DFT results

- HF-induced splitting of SiF3-OSi(OH)3 (SiO2 model cluster) at its Si–O bond under aqueous conditions, 1 further explicit water, etchant at 1 mol/L, associative path: PBE0-D3(BJ)/SMD//B3LYP-D4 (remark: this method missed its lab check; no saddle was found, so a constrained structure stands in for it) relative Gibbs energy of TS3 (Si-O scission, 25 °C, separated reactants = 0) 40.6 kJ/mol
- cleavage of the Si–N bond in the silicon nitride model cluster Si(NHSiH3)(NH2)2-NHSiH3 by aqueous OH⁻ in the presence of N(CH3)4⁺, extra explicit H2O: 3, etchant: 1 mol/L, preassociated, mechanism: associative: ωB97M-V/C-PCM//B3LYP-D4 (remark: this method missed its lab check; in ωB97M-V/SMD it lies below a neighboring minimum, so is no barrier from that side) relative Gibbs energy of TS3 (Si-N scission, 25 °C, separated reactants = 0) 43.0 kJ/mol
- HF + H3PO4 attack on the B-O bond of the borosilicate glass cluster BF2-OSi(OH)3, aqueous phase, extra explicit H2O: 3, etchant: 1 mol/L, preassociated, mechanism: associative: PBE0-D3(BJ)/SMD//B3LYP-D4 (remark: this method missed its lab check; no saddle was found, so a constrained structure stands in for it) relative Gibbs energy of TS3 (B-O scission, 25 °C, separated reactants = 0) 39.8 kJ/mol
- acid hydrolysis of the Si–N bond in the silicon nitride cluster model Si(NH2)2(OH)-NHSiH3 by H3O⁺ in aqueous solution, with 2 extra explicit water molecules and 1 M etchant, via an associative route: PBE0-D3(BJ)/SMD//B3LYP-D4 (remark: this method missed its lab check; in ωB97M-V/SMD it lies below a neighboring minimum, so is no barrier from that side) Gibbs free energy of TS3 (Si-O bond formation) relative to the separated reactants at 25 °C -38.7 kJ/mol